DFT results

stibnite (Sb2S3) (Pnma) was studied in optB88-vdW, where its calculated E$_{g}$^dir equals 1.249 eV. Experiment gives Sb2S3 (Pnma) a smallest direct gap of 1.72 eV (single crystal, optical absorption).

Within PBEsol, LiPbSeI (R3m) (remark: without LO-TO splitting) is found to have a highest Γ-point phonon frequency of 224 cm⁻¹.

Within HSE06, Ta2SiGe (P2/m) is found to have a frequency of the lowest Γ-point optical mode (negative values denote imaginary frequencies) of -92.24 cm⁻¹.

Within r²SCAN+rVV10, Cd$_{3}$Hg$_{2}$SeTe$_{4}$ (I$\bar{4}$m2) is found to have a harmonic mean of the directional hole effective masses of 0.128 m_0.

RbInSbH (P3m1) was studied in WC, where its V/N equals 29.0 Å3/atom.

Hg$_{4}$SSe$_{2}$Te (P3m1) was studied in PET-OMat-S (machine-learned potential), where its elastic stiffness c44 equals 12.11 GPa, its Poisson's ratio (Hill) equals 0.346, its isotropic aggregate V$_{P}$ equals 2.789 km s⁻¹, its aggregate shear-wave velocity V$_{S}$ equals 1.354 km s⁻¹ and its elastic Debye temperature θ$_{D}$ equals 143.6 K.

Sr$_{4}$As$_{2}$ClBr (P2/m) (ε$_{biax}$ = +1% in the (100) plane) was studied in EV93, where its relative permittivity ε$_{r}$ (electronic contribution, averaged over directions) equals 5.098 and its mean long-wavelength refractive index equals 2.258.

W$_{2}$CrSe$_{4}$Te$_{2}$ (P3m1) (uniaxial [0001] strain of -2.4%) was studied in GW (G0W0@HSE06) (remark: not the ground state; doubtful: the differences between the cells may be largely numerical noise or rounding), where its calculated band gap equals 0.96 eV.